Simulation summary

DFT-PBEsol run on SnMgAt₄, neutral vacancy on the At sublattice (next to 1 Mg and 2 Sn) in a sheet, 36-atom supercell, elemental reference states finished: formation energy = 2.08 eV
DFT (r2SCAN) run on NiIr₃(100) surface (I4/mmm), film thickness 7.5 Å finished: calculated band gap = 0.00 eV
MACE-MPA-0 (machine-learned potential) run on FeSi-type AlPd finished: volume = 14.6 Å³ per atom
hybrid DFT (HSE06) run on Ga₁₄Se₇Bi₂Te₁₂ (P1), dopants on nearby sites finished: calculated widest gap near the Fermi level = 0.565 eV, calculated gap between filled and empty levels = 0.358 eV
DFT (r2SCAN) run on Cd₅Mg₂STe₆ (Cm), neutral antisite Mg on the Cd sublattice (site 1 of 5), 28-atom supercell finished: mean outward shift of the defect site's first shell of neighbours = -0.060 Å, largest shift of a host atom = 0.076 Å
HISS run on NiAgO₂, (100) thin film, thickness t ≈ 10 Å (ordered-cell indices) finished: largest spin moment on one atom = 0.936 μB
r2SCAN+SOC run on Cu₃RhMg₄ (P4/mmm), neutral vacancy on the Cu sublattice (site 1 of 3), 32-atom supercell, elemental reference states (remark: doubtful: it includes the strain energy of another functional's geometry) finished: formation energy = 0.41 eV
DFT-PBEsol run on V₈Nb₃Zr (P3m1), substitutional Hf impurity at the vanadium site (site 2 of 4), 1 of 24 replaced finished: density of states within about 0.4 eV of the Fermi level = 1.131 states/eV per atom
hybrid DFT (HSE06) run on InCuMg₂S₄ (I4̄2m), substitutional Cd impurity at the Cu site, 1 of 4 replaced finished: calculated widest gap near the Fermi level = 2.010 eV, calculated gap between filled and empty levels = 0.000 eV
hybrid DFT (HSE06) run on W2S3Te, sheet finished: calculated widest gap near the Fermi level = 2.076 eV, calculated gap between filled and empty levels = 2.076 eV
DFT-PBEsol run on TiZr₂SiO₈ (Cmm2), substitutional Nb impurity at the Ti site, 1 of 4 replaced finished: net spin moment of the cell = 1 μB, largest spin moment on one atom = 0.355 μB
DFT-PBEsol run on Nb₂Ta₅(001) surface (I4/mmm), film thickness 11.5 Å finished: density of states within about 0.2 eV of the Fermi level = 1.224 states/eV per atom
DFT-PBEsol run on Sn₆Ge₂TeSe₇ (I4/mmm) finished: volume = 25.5 Å³ per atom
DFT (r2SCAN) run on GaRuMnTa (F4̄3m), neutral vacancy on the Ta sublattice, 32-atom supercell (remark: doubtful) finished: density of states within about 0.4 eV of the Fermi level = 0.381 states/eV per atom, spin polarisation near the Fermi level = 71.65 %, net spin moment of the cell = 11 μB, largest spin moment on one atom = 3.789 μB
DFT-PBEsol run on LiSbSe₂ (I4₁/amd) finished: volume = 22.4 Å³ per atom
hybrid DFT (HSE06) run on SnZn₃Au₄Ca₂ (P4̄m2), neutral antisite Ca on the Zn sublattice (5-fold site), 30-atom supercell, elemental reference states (remark: doubtful: it includes the strain energy of another functional's geometry) finished: formation energy = 0.86 eV
DFT (LDA) run on NiRuSc₂ (P4/mmm) (remark: doubtful: it includes the strain energy of another functional's geometry) finished: formation energy = -0.57 eV per atom
DFT-PBEsol run on Pt₂MnZr (P4/mmm), neutral antisite Mn on the Pt sublattice, 32-atom supercell, elemental reference states finished: formation energy = 1.83 eV
r2SCAN+SOC run on SnSi₃C(112̄0) surface (R3m), film thickness 7.4 Å (remark: doubtful: it includes the strain energy of another functional's geometry) finished: surface energy = 0.84 J/m²
DFT-PBEsol run on PdPtHfMg(110) surface (F4̄3m), film thickness 11.4 Å (remark: doubtful) finished: density of states within about 0.2 eV of the Fermi level = 0.595 states/eV per atom
BEEF-vdW run on Mo2ReSSe5 (Cm) (remark: doubtful: it includes the strain energy of another functional's geometry) finished: formation energy = -0.47 eV per atom
SOGGA run on Al₃CuRu₂ (P4/mmm) (remark: doubtful: it includes the strain energy of another functional's geometry) finished: formation energy = -0.55 eV per atom
r2SCAN+D3(BJ) run on Hf2PtS6 (C2/m) finished: mean distance from Hf to its 6 nearest neighbours = 2.530 Å
DFT-PBEsol run on InPd₂(110) surface (C2/m), film thickness 7.4 Å finished: surface energy = 1.60 J/m²
WC run on GaZn₃Ca(100) surface (I4mm), film thickness 6.3 Å finished: work function = 3.37 eV
DFT (r2SCAN) run on SrCa2MgAu4 (R-3m), (10-10) surface, 4.3 Å film finished: work function = 2.57 eV
hybrid DFT (HSE06) run on fluorite-type Al₂Pt (Fm3̄m), substitutional Mg impurity at the Al site, 1 of 16 replaced finished: density of states within about 0.4 eV of the Fermi level = 0.329 states/eV per atom
DFT-PBEsol run on Co2PtNi3 (R-3m) finished: transverse speed of sound in a polycrystal = 2.890 km/s, elastic Debye temperature = 429.4 K
DFT (r2SCAN) run on CuBaN (P4₂/mmc) finished: calculated gap between filled and empty levels = 0.000 eV
r2SCAN+SOC run on Mo₂NbTaC₂ (P3m1), neutral vacancy on the C sublattice (next to 3 Mo and 3 Ta), 24-atom supercell finished: density of states within about 0.4 eV of the Fermi level = 0.510 states/eV per atom
hybrid DFT (HSE06) run on TiHf₉N₄ (P1̄), middle one of the dopant pairs finished: density of states within about 0.4 eV of the Fermi level = 0.397 states/eV per atom
PET-OMAD-S (machine-learned potential) run on PtZrSi₂ (P2₁/m), neutral vacancy on the Pt sublattice, 32-atom supercell, elemental reference states finished: formation energy = 2.97 eV